Simulation summary

According to DD-PBE0 on HSE06 geometries, the Hf–Cu complex (Hf_Si–Cu_i) in α-quartz silica (P3221) (charge +2, spin 1/2, about C1 symmetry, nucleus: Cu with 4 O at 1.89 to 2.24 Å, part of the defect and with the most spin) (remark: transition-metal guests' couplings missed their lab check; much of the isotropic part may be the PAW potential's error; the orbital term is left out, and may be large) has a ⁶³Cu isotropic hyperfine constant of -41.3 MHz.
At the r2SCAN on HSE06 geometries level, the Cu–Na complex (Cu_Zn–Na_Zn) in zinc oxide (ZnO) (charge 0, spin 1, about Cs symmetry, nucleus: Cu with 4 O at 1.84 to 1.93 Å, part of the defect and with the most spin) (remark: transition-metal guests' couplings missed their lab check; much of the isotropic part may be the PAW potential's error; the orbital term is left out, and may be large) shows a ⁶³Cu isotropic hyperfine constant of -191 MHz.